Calculated properties

Co solute at the Σ9(114)[11̄0] STGB in fcc Cu, most open Cu substitutional site, solute coverage 1/1.08 nm⁻²; r2SCAN (remark: this method missed its lab check); solute segregation energy, referenced to a substitutional site in bulk Cu (negative values favour segregation): -0.01 eV
Ru at the coincidence interface of Cu(111) with β-Si3N4(0001), substituting on the most open Cu site, one solute atom per 0.50 nm², matched at 9:1 surface cells, rotated by 0°, Si3N4 strained by -0.3% and -0.3%; r2SCAN (remark: not checked against measurements; an idealized interface, with no sites tried inside the Si3N4); solute segregation energy, referenced to a substitutional site in bulk Cu (negative values favour segregation): 0.37 eV
Ge at the coincidence interface of Cu(111) with N-terminated TiN(111), substituting for Cu 0.8 Å from the interface plane, one solute atom per 0.66 nm², matched at 4:3 surface cells, rotated by 30°, TiN strained by -2.4% and -2.4%; r2SCAN (remark: not checked against measurements; an idealized interface, with no sites tried inside the TiN); solute segregation energy, referenced to a substitutional site in bulk Cu (negative values favour segregation): 0.71 eV
Cl segregant at the Ta-terminated Cu(111)/WC-type TaN(0001) coincidence interface, Γ = 1/0.66 atoms/nm², 4:3 interface supercell, twisted by 30°, TaN lattice strained -0.6% and -0.6%; PBEsol (remark: not checked against measurements; an idealized interface, with no sites tried inside the TaN); minimum segregation energy over all sites, relative to a substitutional site in bulk Cu (negative if bound): -0.51 eV
S solute at the CSL-matched Cu(111)‖Ti(0001) interface, substituting on the most open Cu site, one solute atom per 0.66 nm², matched at 4:3 surface cells, rotated by 30°, Ti strained by -0.6% and -0.6%; r2SCAN (remark: not checked against measurements; an idealized interface, with no sites tried inside the Ti); solute segregation energy, referenced to a substitutional site in bulk Cu (negative values favour segregation): -1.26 eV
indium at the commensurate interface between Cu(111) and the Ta-terminated (0001) surface of trigonal Ta₂N, solute substitution for Cu at a distance of 1.0 Å from the interface plane, one solute per 0.72 nm², 13:9 surface-cell coincidence, 13.9° rotation, strain on Ta₂N -1.2% and -1.2%; r2SCAN (remark: not checked against measurements; an idealized interface, with no sites tried inside the Ta2N); solute segregation energy, referenced to a substitutional site in bulk Cu (negative values favour segregation): -0.01 eV
Cu(111)/Si-terminated 3C-SiC(111) coincidence interface containing Cl, Γ = 1/0.72 atoms/nm², 13:9 interface supercell, twisted by 13.9°, SiC lattice strained -1.4% and -1.4%; r2SCAN (remark: not checked against measurements; an idealized interface, with no sites tried inside the SiC); minimum segregation energy over all sites, relative to a substitutional site in bulk Cu (negative if bound): -1.56 eV